(2×1) Si(100) with one iodine atom chemisorbed on each atom of the surface dimers, etch step (*Si)2(*SiI)SiI + H2O(g) → (*Si)2SiI(OH) + *SiHI (H2O breaking the Si-Si dimer bond), cell area 1.18 nm²
functional: r2SCAN+rVV10
remark: includes the strain of a crowded layer
zero-point energy term ΔZPE in the reaction barrier from the adsorbed state: -0.10 eV
zero-point energy correction to the TS energy with respect to the isolated reactants: -0.06 eV
ZPE(adsorbed reactant state) − ZPE(separated reactants): 0.04 eV
change in zero-point energy from the separated reactants to the product: 0.01 eV